Simulation summary

With DFT-r2SCAN, we obtain for antimony incorporated on the silicon sublattice (SbSi) in 4H-SiC (polytype 4H, h site of the Si sublattice, defect charge +1) an antimony–carbon distance for the 4 closest carbon neighbors of 2.06 Å and a force constant k of the Sb–C stretch (4 nearest C atoms) of 13.5 eV/Å².